DFT-r2SCAN predicts that cubic Bi3GaO (space group Pm-3m, No. 221) has a length of lattice vector a of 4.966 angstrom, a volumetric mass density of 9.662 g cm⁻³ and a ⟨d_NN⟩ of 2.689 angstrom.
PET-OMAD-S (machine-learned potential) gives orthorhombic Cu3La6Ni (space group Amm2, No. 38) a softest optical mode frequency at q = 0 (negative if unstable) of -37.69 cm-1.